Simulation summary

Crystal & Symmetry & Case & Theory & Remark & Result \\
\hline
Ca6GaN5 & P63/mcm & N vacancy, site 4d at 1/3 2/3 0 & r2SCAN with HSE06 band edges & further charges may be stable & zero phonon line (hole capture at charge +1) 1.22 eV; relaxation energy (hole capture at charge +1) 0.32 eV; mean phonon energy (hole capture at charge +1) 48 meV; lower bound on the Huang Rhys factor (hole capture at charge +1) 6.6; classical barrier to nonradiative capture (hole capture at charge +1) 0.65 eV; emission peak if radiative (hole capture at charge +1) 0.91 eV \\
wurtzite GaN & P6₃mc, No. 186 & O_N–V_Ga center & DFT (r2SCAN) & - & binding energy (positive if they attract) (O_N(+1) + v_Ga(0) → O_N–v_Ga(+1)) 0.95 eV; binding energy (positive if they attract) (O_N(+1) + v_Ga(-1) → O_N–v_Ga(0)) 1.70 eV; binding energy (positive if they attract) (O_N(+1) + v_Ga(-2) → O_N–v_Ga(-1)) 2.07 eV; binding energy (positive if they attract) (O_N(+1) + v_Ga(-3) → O_N–v_Ga(-2)) 2.46 eV \\
AgBS₂ & R3c, No. 161 & Si_B center & r2SCAN with HSE06 band edges & - & zero phonon line (hole capture at charge 0) 1.55 eV; relaxation energy (hole capture at charge 0) 0.91 eV; mean phonon energy (hole capture at charge 0) 25 meV; lower bound on the Huang Rhys factor (hole capture at charge 0) 36.9; classical barrier to nonradiative capture (hole capture at charge 0) 0.11 eV; emission peak if radiative (hole capture at charge 0) 0.64 eV \\
Ca₅CoO₆(111) slab & C2/m, No. 12 & Ca₂O₂-terminated, with CaCoO₂ beneath, from the bulk band edges & r2SCAN+U & - & electron affinity 0.87 eV \\
Ba5(PO4)3F & P63/m & (0001) surface, ending in half a plane of Ba over 3 O & DFT (r2SCAN) & - & surface energy 0.51 J/m² \\
Sr3ScSb3 & P21/c & (100) surface, ending in SrSb over Sr, from the bulk band edges & hybrid DFT (HSE06) & - & electron affinity 2.60 eV \\
monoclinic LaTaO4 & P21/c & (001) surface, ending in O over La & DFT (r2SCAN) & - & outer atoms move out from slab middle (O) -0.03 Å \\
columbite-type MgV₂O₆ & Pbcn, No. 60 & Al_Mg center & r2SCAN with HSE06 band edges & further charges may be stable & transition level above valence band (+1/0) 2.88 eV; transition level below conduction band (+1/0) 0.68 eV \\